Simulation summary

When interstitial hydrogen near the interface between amorphous ZrO₂ and the underlying amorphous Al₂O₃ (depth of 1.6 Å in amorphous ZrO₂ from interface 2, 1 O neighbor(s) in charge state +1, 2 Zr neighbor(s) in charge state -1) is calculated with HSE06 (remark: one site in one model; shallow levels aren't counted; its depth differs with its charge), the stable charge with the Fermi level at the VBM of amorphous ZrO2 is 1 e and the stable charge with the Fermi level at the CBM of amorphous ZrO2 is -1 e.
We ran HSE06 on Al-site Ge next to Al-site Li (Ge(Al)–Li(Al)) in wurtzite aluminum nitride in P6₃mc, no. 186 (charge +1, spin 1, about C1 symmetry, nucleus: Al with 4 N at 1.87 to 1.90 Å, 4.62 Å from the atom with the most spin) (remark: the ground state is unsure; the isotropic part lacks core polarization) and found that its principal ²⁷Al hyperfine value (smallest in size) is -12.0 MHz, its principal ²⁷Al hyperfine value (middle in size) is -13.4 MHz and its principal ²⁷Al hyperfine value (largest in size) is -13.7 MHz.
We ran HSE06 on r2SCAN geometries on an O atom (bonded to 1 In and 3 Zn; 3.94 Å from the defect) at interstitial H (charge -1; as H on metal; nearest metals In at 1.8 Å, Zn at 1.9 Å, Zn at 2.1 Å, In at 2.9 Å and In at 2.9 Å) in a-InZnO (In:Zn = 1:2) (remark: such values missed their lab check; a learned potential made the glass; usually not the lowest form at this charge) and found that its quadrupole coupling C_Q of ¹⁷O is 1.86 MHz.
We ran HSE06-D3(BJ)//r2SCAN+rVV10 with a ωB97M-V cluster correction on the reaction Si-H* + Ge(NMe2)4 → Si-Ge(NMe2)3* + HNMe2 (ligand exchange on a hydrogen-ended surface) on Si(100)-(2×1), with one H on each dimer atom (1.18 nm² cell) (remark: not checked against measurements) and found that its activation barrier (from the adsorbed state) is 1.05 eV, its transition-state energy (relative to the separated reactants) is 0.32 eV, its reverse barrier (from the adsorbed products) is 1.42 eV and its overall barrier (largest rise from any state to a later one, desorption included) is 1.05 eV.
We ran r2SCAN on N trapped at a vacancy of Si in WSi2 in I4/mmm (remark: not checked against measurements) and found that its log10 of the vacancies per host atom needed to trap half of the N (100 °C) is -24.8, its log10 of the vacancies per host atom needed to trap half of the N (400 °C) is -13.8 and its log10 of the vacancies per host atom needed to trap half of the N (800 °C) is -8.8.
When Zr-site Ga next to Zr-site Si (Ga(Zr)–Si(Zr)) in monoclinic zirconia in P2₁/c, no. 14 (charge 0, spin 1/2, about C1 symmetry, nucleus: Ga with 6 O at 1.92 to 2.10 Å, part of the defect, 4.93 Å from the atom with the most spin) is calculated with HSE06 (remark: a lower, rearranged state exists; the isotropic part lacks core polarization), the principal ⁶⁹Ga hyperfine value (smallest in size) is 0.03 MHz, the principal ⁶⁹Ga hyperfine value (middle in size) is -0.07 MHz and the principal ⁶⁹Ga hyperfine value (largest in size) is 0.73 MHz.
We ran PBEsol on the band of the antisymmetric deformation of CH3 bonded to N (the higher in wavenumber of 2 such; 2 modes per cell) at the reacting site before the step NMe2* + H* → HNMe2 (earlier: HNMe2 dissociates at a bond to H) on adsorbate-free Ir(111) (cell area 1.0 nm²) (remark: such values missed their lab check in r2SCAN+rVV10) and found that its harmonic wavenumber (intensity-weighted mean) is 1396 cm-1.
When a surface Ti atom (bonded to 5 O, and to Cl of the adsorbate; 0.7 Å below the adsorbate-free surface's top heavy atom) beside reacted SiH2Cl2 (split into ClH2Si (on O and Ti) and Cl (on Ti)) on pristine (101) facet of anatase TiO₂ (areal coverage of 0.86 per square nanometer) is calculated with r2SCAN ΔSCF on r2SCAN+rVV10 geometries (remark: its lab check passed, but had no case like this; other products may be lower; less sure, as electrons probably drifted into a level that the hole pulls down; less sure for a transition metal in a compound), the core-level Ti 2p3/2 binding-energy shift (relative to the substrate's own line) is 0.14 eV and the final-state (screening) part of the Ti 2p3/2 shift (relative to the substrate's own line) is -0.01 eV.
We ran r2SCAN on a Ga vacancy decorated with H near the interface of a pseudomorphic Al₀.₂₅Ga₀.₇₅N layer on GaN(0001) (4.2 Å into the Al0.25Ga0.75N from interface 1, the Ga face, (0001), of GaN against Al0.25Ga0.75N) (remark: one site in one model; shallow levels aren't counted; a broken-symmetry spin state) and found that its stable charge with the Fermi level at the VBM of GaN is 1 e and its stable charge with the Fermi level at the CBM of GaN is -2 e.
We ran r2SCAN with HSE06 band edges on Ni on Ba's site in rhombohedral BaTiO3 in R3m (in the growth that favours it most, with chemical potentials relative to the elements of -1.31 eV for Ni and -5.79 eV for Ba) (remark: not checked against measurements) and found that its formation energy with Fermi level at valence band top (charge +2) is -0.61 eV, its formation energy with Fermi level at valence band top (charge +1) is 0.29 eV, its formation energy with Fermi level at valence band top (charge 0) is 2.03 eV, its formation energy with Fermi level at valence band top (charge -1) is 5.09 eV, its formation energy with Fermi level at valence band top (charge -2) is 9.35 eV and its formation energy with Fermi level in mid gap is 2.03 eV.
We ran r2SCAN molecular dynamics on the Ga primary knock-on atom (PKA) in gallium antimonide (GaSb) in F4̄3m, no. 216 (struck atom coordinated to 4 Sb, 144 atoms per cell, 0 K, momentum transfer along [-1 1 0.2], 43° off the direction to a bonded atom, Ga lying 4.3 Å downrange at a lateral offset of 0.6 Å) and found that its farthest excursion of the struck atom (after a recoil of 6.91 eV) is 3.62 Å, its farthest excursion of the struck atom (after a recoil of 7.57 eV) is 5.53 Å and its farthest excursion of the struck atom (after a recoil of 8.29 eV) is 5.50 Å.
When an O atom (bonded to 3 In; 3.14 Å from the defect) at interstitial H (charge +1; as a hydroxyl; nearest metals In at 2.6 Å, In at 2.7 Å, In at 2.8 Å, In at 2.9 Å and In at 2.9 Å) in amorphous In2O3 is calculated with LAK on r2SCAN geometries (remark: such values missed their lab check; a learned potential made the glass), the quadrupole coupling C_Q of ¹⁷O is 3.52 MHz.
We ran r2SCAN+rVV10 on ferroelectric Pca21-phase Hf₀.₅Zr₀.₅O₂ with uncompensated V_O (3.12% of O sites) ((001) thin film under -2% biaxial strain, one quasirandom Hf₁₆Zr₁₆O₆₂ supercell) and found that its mean Bader charge of Hf is 2.71 e, its mean Bader charge of Zr is 2.55 e and its mean Bader charge of O is -1.36 e.
When the aqueous cleavage of the Al-O bond of Al(OH)F(H2O)-OAl(OH)2(H2O) (a cluster model of Al2O3) by HF (3 further explicit waters, etchant at 1 mol/L, a path on which the metal first binds the new group) is calculated with LC-ωPBE-D3(BJ)/SMD//B3LYP-D4 (remark: this method missed its lab check; the change with temperature is unreliable; the metal has fewer neighbors than in many solids, so may react far more easily than its film; the metal may hold too few waters; ωB97M-V's barriers on metals are below measured ones; forms with a further bridge, which can be much lower, were left out), the log10 of the Eyring rate per bond in s⁻¹ (80 °C, 1 mol/L of etchant) is 5.1.
We ran DD-PBE0 on HSE06 geometries on Y-site Ni (Ni(Y)) in C-type yttrium oxide (charge 0, spin 1/2, on the Y site with 6 O at a mean 2.28 Å, about Ci symmetry, nucleus: Ni with 4 O at 2.00 Å, part of the defect and with the most spin) (remark: not checked against measurements) and found that its quadrupole coupling eQVzz/h of ⁶¹Ni is -19.0 MHz.
We ran PBEsol on the band of the symmetric C-H stretch of CH3 bonded to Si (5 modes per cell) at the reacting site after the step O-H* + SiMe3(NMe2) → O-SiMe3* + HNMe2 on α-cristobalite SiO2(101) with 2.4 OSiMe3 and 2.4 OH per nm² (1.6 nm² cell) (remark: not checked against measurements; one of several forms of this termination; the product may have lower forms) and found that its infrared intensity (per cell, field normal to the surface) is 6.4 km/mol.
When a surface O atom (bonded to H and Hf, and to Zr of the adsorbate; accepting an H bond from O; 1.7 Å below the adsorbate-free surface's top heavy atom) beside the adsorbed product of the step O-H* + ZrCp(NMe2)3 → O-Zr(C5H5)(NMe2)2* + HNMe2 on amorphous HfO₂ surface with OH at an areal density of 6.7 nm⁻² (areal coverage of 0.84 per square nanometer) is calculated with r2SCAN on r2SCAN+rVV10 geometries (remark: one small patch, and a learned potential made the glass; the product may have lower forms), the Bader charge of O (ground state) is -1.33 e and the Bader charge of O (with the core hole, counting its charge) is -0.86 e.
We ran harmonic transition-state theory on rev-vdW-DF2 on the surface reaction Al(CH₃)₂ClF_ads → Al(CH₃)ClF_ads + CH₃_ads at the Al/Ru-terminated (110) surface of RuAl (remark: this method missed its lab check on barriers; an adsorbate has partly split; the barrier may be too low, as DFT didn't follow the whole path) and found that its log10 of the forward rate constant in s⁻¹ (200 °C) is 10.6, its log10 of the forward rate constant in s⁻¹ (300 °C) is 11.1 and its log10 of the forward rate constant in s⁻¹ (400 °C) is 11.4.
We ran HSE06 on r2SCAN+rVV10 geometries on hexagonal Al₀.₇₅Sc₀.₂₅N (layered, basal planes fixed flat) with site occupancies of 2.08% Hf (cation) and 2.08% C (anion) (fully relaxed Al₃₅Sc₁₂HfCN₄₇ supercell, one special quasi-random structure) (remark: this method missed its lab check) and found that its calculated band gap (counting any defect levels) is 2.88 eV.
We ran HSE06 on r2SCAN geometries on an O atom (bonded to 3 Ga; 3.28 Å from the defect) at interstitial H (charge +1; as a hydroxyl; nearest metals Ga at 2.3 Å, Zn at 2.3 Å, Ga at 2.7 Å, Ga at 3.0 Å and Ga at 3.6 Å) in amorphous Ga-Zn oxide (Ga:Zn = 5:1) (remark: such values missed their lab check; a learned potential made the glass) and found that its quadrupole coupling C_Q of ¹⁷O is 5.68 MHz.
When the transition state of the gas-phase ligand exchange Cu(acac)2 + SiH2I2 → Cu(acac)I + SiH2IOC(CH3)(CHC(CH3)(O)) (doublet path; acac: acetylacetonate) is calculated with ωB97X-D3(BJ), the magnitude of the imaginary frequency is 81 cm-1, the total Hirshfeld charge on the first reactant's atoms is 0.14 e and the net spin population on the first reactant's atoms is 1.00.
We ran LAK on r2SCAN geometries on AlAs:C (F-43m, N_C = 6.8×10²⁰ cm⁻³, 3.12% of Al sites) (neutral dopants in a periodic supercell, undoped r2SCAN lattice parameters, without SOC) (remark: not checked against measurements) and found that its calculated band gap of the undoped host is 2.167 eV.
When a Zn atom (bonded to 4 O; 2.87 Å from the defect) at interstitial H (charge -1; as H on metal; nearest metals Zn at 1.8 Å, In at 1.9 Å, Ga at 2.9 Å, Zn at 2.9 Å and In at 3.1 Å) in amorphous In-Ga-Zn-O (In:Ga:Zn = 1:4:1) is calculated with HSE06 on r2SCAN geometries (remark: such values missed their lab check; a learned potential made the glass; usually not the lowest form at this charge), the quadrupole coupling C_Q of ⁶⁷Zn is 15.8 MHz.
We ran RPBE//r2SCAN+rVV10 on initially bare NbN(100), after replacing 2.6 N per nm² by 3 Cl each (0.78 nm² surface cell) and found that its work function is 5.71 eV and its change in work function from the unmodified surface is 2.71 eV.